Crystal	System	Functional	Remark	Minimum In-Cu distance between adsorbate In and surface Cu [angstrom]	Minimum C-Cu distance between adsorbate C and surface Cu [angstrom]	Minimum O-Cu distance between adsorbate O and surface Cu [angstrom]	Largest change in In-O bond length on adsorption [angstrom]	Maximum adsorption-induced C–C bond length change [angstrom]	Largest change in C-O bond length on adsorption [angstrom]
In(acac)3 on the bare copper (111) surface	molecularly adsorbed at 0.67 per nm²	r²SCAN+rVV10	partly dissociated, with a bond stretched by over 18%; at best metastable, as a reacted form is lower in r2SCAN+rVV10	2.65	2.41	2.05	1.204	0.030	0.019